Simulation summary

According to r2SCAN, a hydrogen interstitial next to nitrogen on the carbon site in 3C-silicon carbide (3C polytype, charge 0, C2v symmetry) has an average H–Si bond length over 2 bonds to the defect H of 1.701 Å, an average N–Si bond length over 2 bonds to the defect N of 1.855 Å and a net spin magnetic moment of 0 Bohr magnetons.